formula & case & functional & remark & result \\
\hline
Sb in place of one Cu atom in the top plane of the Cu(110) surface & - & RPBE on rescaled rev-vdW-DF2 geometries & the same calculation in rev-vdW-DF2 missed its lab check on pure metals & ΔE for host + SbH$_3$(g) → host with Sb in place of one Cu + 3/2 H$_2$(g) + Cu(s) -2.09 eV; energy change on moving the impurity to this site from an equivalent site 3.7 Å below the surface -1.70 eV \\
Al in place of one N atom 4.8 Å below the N-terminated ε-TaN(10-11) surface & - & r²SCAN+rVV10 on rescaled rev-vdW-DF2 geometries & the same calculation in rev-vdW-DF2 missed its lab check on pure metals & substitution energy (Al taken from solid Al, N returned to gaseous NH3 minus 3/2 H2) 8.52 eV \\
Cl_Mo defect at a depth of 4.6 Å in Mo/Si-terminated tetragonal MoSi$_2$(110) & Cl shifts off the site during geometry optimization & RPBE on rescaled rev-vdW-DF2 geometries & the same calculation in rev-vdW-DF2 missed its lab check on pure metals & Cl_Mo defect formation energy with chemical potentials fixed by gas-phase HCl minus ½ H$_2$ for Cl and the elemental solid for Mo 7.39 eV \\
Rh(110) with one Rh atom 5.2 Å below the surface replaced by Mg & - & r²SCAN+rVV10 on rescaled rev-vdW-DF2 geometries & the same calculation in rev-vdW-DF2 missed its lab check on pure metals & formation energy of substitutional Mg on the Rh site (referenced to the elemental solids) -0.83 eV \\
O in place of one Ti atom 3.1 Å below the Si/Ti-terminated TiSi(210) surface & axes b < c < a, O relaxes off the site & r²SCAN+rVV10 on rescaled rev-vdW-DF2 geometries & the same calculation in rev-vdW-DF2 missed its lab check on pure metals & ΔE for host + H$_2$O(g) → host with O replacing one Ti + H$_2$(g) + Ti(s) 2.61 eV; energy change on moving the impurity to this site from an equivalent site 5.1 Å below the surface -0.93 eV \\
Al/Ir-terminated IrAl(110) with one Al atom 2.2 Å below the surface replaced by Ni & - & RPBE on rescaled rev-vdW-DF2 geometries & the same calculation in rev-vdW-DF2 missed its lab check on pure metals & ΔE$_{subst}$ with ferromagnetic Ni(s) as source and Al(s) as sink 2.23 eV; energy change on moving the impurity to this site from an equivalent site 4.4 Å below the surface -0.04 eV \\
W(110) with one W atom 4.4 Å below the surface replaced by Ti & - & rev-vdW-DF2 & this method missed its lab check on pure metals & formation energy of substitutional Ti on the W site (referenced to the elemental solids) -0.87 eV \\
Pd(100) with one Pd atom 1.9 Å below the surface replaced by P & P shifts off the site during geometry optimization & RPBE on rescaled rev-vdW-DF2 geometries & the same calculation in rev-vdW-DF2 missed its lab check on pure metals & ΔE for host + PH$_3$(g) → host with P in place of one Pd + 3/2 H$_2$(g) + Pd(s) -1.25 eV; energy change on moving the impurity to this site from an equivalent site 3.9 Å below the surface -0.47 eV \\
single substitutional Ge impurity in the surface plane of Ru(0001) & - & RPBE on rescaled rev-vdW-DF2 geometries & the same calculation in rev-vdW-DF2 missed its lab check on pure metals & formation energy of substitutional Ge on the Ru site (referenced to the elemental solids) -1.39 eV; energy change on moving the impurity to this site from an equivalent site 4.2 Å below the surface -1.68 eV \\
W in place of one Sc atom 4.9 Å below the Al/Sc-terminated Al3Sc(111) surface & - & rev-vdW-DF2 & this method missed its lab check on pure metals & formation energy of substitutional W on the Sc site (referenced to the elemental solids) 2.05 eV \\
substitutional Mg at the Si site 1.4 Å below the Si-terminated (011) surface of MnP-type RhSi & shortest axis b, longest axis c & r²SCAN+rVV10 on rescaled rev-vdW-DF2 geometries & the same calculation in rev-vdW-DF2 missed its lab check on pure metals & formation energy of substitutional Mg on the Si site (referenced to the elemental solids) 1.82 eV; energy change on moving the impurity to this site from an equivalent site 4.2 Å below the surface 0.18 eV \\
O in place of one Ru atom 2.2 Å below the Ru/Si-terminated CsCl-type RuSi(110) surface & O relaxes off the site & BEEF-vdW on rescaled rev-vdW-DF2 geometries & the same calculation in rev-vdW-DF2 missed its lab check on pure metals; metastable, as the impurity lies over 1 eV lower away from the site & ΔE for host + H$_2$O(g) → host with O replacing one Ru + H$_2$(g) + Ru(s) 3.53 eV; energy change on moving the impurity to this site from an equivalent site 4.2 Å below the surface -0.37 eV \\
one I atom filling a single Si vacancy 0.6 Å beneath the Co/Si-terminated (100) facet of CoSi & I shifts off the site during geometry optimization & rev-vdW-DF2 & this method missed its lab check on pure metals; the clean slab may be magnetic & I_Si defect formation energy with chemical potentials fixed by gas-phase HI minus ½ H$_2$ for I and the elemental solid for Si 0.43 eV \\
single N-for-Ti substitution 0.6 Å deep in the Si/Ti-terminated C54-TiSi$_2$(131) slab & off-site relaxation of N, indices for a cell with a < b < c & BEEF-vdW on rescaled rev-vdW-DF2 geometries & the same calculation in rev-vdW-DF2 missed its lab check on pure metals; metastable, as the impurity lies lower away from the site & ΔE for host + NH$_3$(g) → host with N in place of one Ti + 3/2 H$_2$(g) + Ti(s) 2.72 eV; energy change on moving the impurity to this site from an equivalent site 4.6 Å below the surface -1.74 eV \\
δ-Ni$_2$Si(100) slab in which one Ni atom 0.7 Å below the Ni-terminated surface is replaced by Ta & shortest axis b, longest axis c & RPBE on rescaled rev-vdW-DF2 geometries & the same calculation in rev-vdW-DF2 missed its lab check on pure metals; the clean slab may be magnetic; a host atom moved far off its site & ΔE for host + Ta(s) → host with Ta replacing one Ni + Ni(s, ferromagnetic) 1.44 eV \\
single substitutional C impurity in the surface plane of Ti(0001) & C shifts off the site during geometry optimization & RPBE on rescaled rev-vdW-DF2 geometries & the same calculation in rev-vdW-DF2 missed its lab check on pure metals; magnetic, but relaxed without spin; a whole plane shifted sideways, so it may depend on the slab's size & ΔE for host + CH$_4$(g) → host with C in place of one Ti + 2 H$_2$(g) + Ti(s) 1.43 eV \\